When a periodic stack of TiO2 and GeO2 (101) layers sharing one rutile lattice (3:1 cation layers per repeat, no external stress) is calculated with r2SCAN+rVV10 (remark: not checked against measurements), the ΔE relative to 0.75 TiO2 (rutile) + 0.25 GeO2 (rutile) is 54.9 meV per formula unit.